With r²SCAN+rVV10 with HSE06 band edges, we obtain for S on Ge's site in PdGeS3 (C2/m) (in the growth that favours it most) (remark: further charges may be stable) a formation energy at the VBM for charge state +2 of 2.25 eV, a formation energy at the VBM for charge state +1 of 1.46 eV and a formation energy at the VBM for charge state 0 of 2.45 eV.

Calculations on the (010) LaTaON₂ surface (Fmmm, orthorhombic) (La₂N₂ termination above O, from the bulk band edges) with HSE yield an E_vac − E_CBM of 1.33 eV.

Calculations on a substitutionally disordered alloy of ZnSe₀.₉₆₄O₀.₀₃₆ (F4̄3m, cubic) with r²SCAN yield an enthalpy of formation of -0.86 eV/atom.

With r²SCAN, we obtain for the As_Te–Te_As double antisite in Sc₅As₄Te (Immm, orthorhombic) (charge: 0) a formation energy of a pair of neighbouring anti-site defects of -0.29 eV.

With r²SCAN, we obtain for the (101) SrPdF₄ surface (I4/mcm, tetragonal) (F termination above Sr, from the bulk band edges) an IP of 4.99 eV.

Calculations on Li₂DyZrF₈ (I4̄, tetragonal) with r²SCAN yield an enthalpy of formation of -3.81 eV/atom.

Calculations on substitutional Sb on the Te site (SbTe) in Nb₂SiTe₄ (P2₁/c, monoclinic) (4e (0.44, 0.02, 0.62)) with r²SCAN+rVV10 with HSE06 band edges yield an unpaired-electron count n_unp at a net charge of 0 of 1 and an unpaired-electron count n_unp at a net charge of -1 of 0.00.

Calculations on a (100)-oriented surface of SrVO₂(PO₄) (P2₁/c, monoclinic) (O termination above O and VP, from the bulk band edges) with HSE yield an IP of 9.38 eV.

Calculations on the (010) LaPt surface (Cmcm, orthorhombic) (Pt termination above La) with r²SCAN yield a directionally averaged tensile surface stress of 1.2 N/m.

With r²SCAN, we obtain for dilute-limit Si incorporation in Ir₃Se₈ (R3̄, rhombohedral) (remark: it replaces Se; with a chemical potential of -0.08 eV for the replaced atom) a heat of solution ΔH_sol from the pure element of -1.65 eV.

Calculations on substitutional Ge on the Al site neighboring substitutional Ca on the Al site (GeAl–CaAl) in wurtzite AlN with r²SCAN yield an E_rel (lowest found at r = 4.37 Å, q = 0, zero at the nearest pair) of 0.19 eV.

With r²SCAN+rVV10 with HSE06 band edges, we obtain for a Te-on-Cd antisite defect (TeCd) in ordered CdTe₀.₂₅Se₀.₇₅ (P4̄3m, cubic) an unpaired-electron count n_unp at a net charge of +2 of 0.00, an unpaired-electron count n_unp at a net charge of +1 of 1 and an unpaired-electron count n_unp at a net charge of 0 of 0.00.

Calculations on the (101̄1) PtB surface (R3̄m, rhombohedral) (Pt termination above B) with r²SCAN yield a directionally averaged tensile surface stress of -0.3 N/m.

Calculations on an Y monovacancy (VY) in YScO₃ (Pnma, orthorhombic) (growth conditions most conducive to defect formation) with r²SCAN with HSE06 band edges yield a formation energy at the VBM for charge state +3 of 3.05 eV, a formation energy at the VBM for charge state +1 of 3.43 eV, a formation energy at the VBM for charge state 0 of 5.49 eV, a formation energy at the VBM for charge state -1 of 5.94 eV, a formation energy at the VBM for charge state -2 of 7.33 eV and a formation energy at the VBM for charge state -3 of 8.92 eV.

With r²SCAN+U, we obtain for the (010) Sr₂Cr₃O₈ surface (P1̄, triclinic) (O termination above O and Sr, from the bulk band edges) an IP of 4.54 eV.

Calculations on the (111̄) Cs₃NaPt₂(CN)₈·3H₂O surface (C2/c, monoclinic) (N termination above N and C, from the bulk band edges) with r²SCAN+rVV10 yield an E_vac − E_CBM of 3.43 eV.